Task: estimate the TASK result for OsAs4 (C2221) (remark: doubtful).
Answer: electron effective mass m* 0.60 mₑ

Q: What does r2SCAN give for trigonal MgZn<sub>2</sub>F<sub>6</sub> (magnesium zinc fluoride) (P-31m, no. 162) (at 16 GPa)?
A: The calculated E<sub>g</sub> (direct) is 6.122 eV.

Task: estimate the r2SCAN result for pyrochlore lutetium dititanate (+1% uniaxial strain along [001], other dimensions held) (remark: without LO-TO splitting).
Answer: highest-frequency Γ mode without LO–TO splitting 794 1/cm

Q: What does r2SCAN give for orthorhombic SrNiGeZn<sub>2</sub> (Cmcm, no. 63)?
A: The calculated electronic band gap is 0.00 eV.

Q: What does PET-MAD-S 1.6 (machine-learned potential) give for tetragonal ordered TiTa<sub>0.5</sub>Nb<sub>0.5</sub>Ge<sub>2</sub>As<sub>2</sub> (I4mm, no. 107)?
A: The shear modulus (VRH average) is 77.46 GPa, the aggregate Young's modulus Y (VRH) is 189.6 GPa, the highest Γ-point phonon frequency of the simulation cell is 286.1 1/cm, the formation energy referenced to the P4mm phases of TiNbGe<sub>2</sub>As<sub>2</sub> and TiTaGe<sub>2</sub>As<sub>2</sub> is 0.047 meV atom⁻¹, the ν<sub>H</sub> is 0.224 and the longitudinal sound speed in the polycrystalline material is 5.256 km/s.

Task: estimate the LDA result for tetragonal ordered Cd<sub>0.75</sub>Zn<sub>0.25</sub>O (I4/mmm, no. 139).
Answer: DOS near E<sub>F</sub> (about ±0.2 eV) 0.111 states/eV per atom

Task: estimate the SevenNet-0 (machine-learned potential) result for orthorhombic intermetallic WNi<sub>2</sub> (Immm, no. 71) (+1% biaxial strain in the (001) plane).
Answer: volume 12.6 A^3/atom

Task: estimate the PBEsol result for rhombohedral ordered ZrS<sub>1.75</sub>Te<sub>0.25</sub> (R3m, no. 160).
Answer: elastic tensor component C<sub>44</sub> 26.33 GPa, ν<sub>H</sub> 0.238, longitudinal sound speed in the polycrystalline material 4.184 km/s, isotropic aggregate V<sub>S</sub> 2.454 km/s and Debye temperature (elastic) 282.5 K

Q: What does PBEsol give for cubic intermetallic LiAgZnIn (F-43m, no. 216)?
A: The bulk elastic modulus is 67 GPa.

Task: estimate the HSE06 result for ScIn3O6 (Pmn21) (remark: doubtful).
Answer: harmonic mean of the directional hole effective masses 2.048 mₑ

Q: What does HISS give for monoclinic YInGe<sub>2</sub>O<sub>7</sub> (C2, no. 5) (+1% biaxial strain in the (001) plane)?
A: The calculated E<sub>g</sub> (direct) is 5.699 eV.

Q: What does MACE-MPA-0 (machine-learned potential) give for tetragonal intermetallic Zr<sub>8</sub>Pt<sub>2</sub>CuNi (I4/mmm, no. 139)?
A: The isotropic aggregate V<sub>S</sub> is 2.545 km/s and the Debye temperature (elastic) is 315.0 K.

Task: estimate the r2SCAN result for hexagonal CaSiTeO<sub>6</sub> (P-6c2, no. 188) (+3% uniaxial strain along [0001]).
Answer: minimum optical phonon frequency ω<sub>min</sub> at the Γ point (imaginary modes negative) 58.10 1/cm, mean electronic dielectric constant ε<sub>∞</sub> 3.159, long-wavelength refractive index n<sub>∞</sub> averaged over polarisation directions 1.777 and double refraction (n<sub>e</sub> − n<sub>o</sub>) -0.140

Q: What does HSE06 give for orthorhombic WTi<sub>3</sub>CN (Amm2, no. 38)?
A: The calculated electronic band gap is 0.00 eV.

Task: estimate the r2SCAN result for trigonal intermetallic RuPt<sub>3</sub>Ni<sub>2</sub> (P3m1, no. 156) (remark: without LO-TO splitting).
Answer: highest-frequency Γ mode without LO–TO splitting 263 1/cm

Task: estimate the r2SCAN result for Ba2NF (R-3m) (at 6 GPa).
Answer: minimum optical phonon frequency ω<sub>min</sub> at the Γ point (imaginary modes negative) 73.22 1/cm